compound  case  functional  E_HOMO − E_vac (atom side) [eV]  lowest unoccupied level relative to vacuum on the atom side [eV]
one silver atom on an unsupported 1H-WS₂ monolayer with a pair of sulfur vacancies stacked directly above one another in the two faces  adatom at its adsorption site, supercell with 79 sheet atoms  r²SCAN+rVV10  -4.70  -4.26